Calculated properties

[HSE06] LiCr2IO6 in R3, rhombohedral: largest spin moment on one atom = 2.857 μB